DFT results

| Crystal | Case | Method | Shortest distance from the molecule's S to the surface's Cu [Å] | Net Bader charge of the adsorbed molecule [e] |
|---|---|---|---|---|
| clean (111) surface of copper | ethanethiol adsorbed, 0.88 nm² supercell | r²SCAN+rVV10 | 2.34 | 0.08 |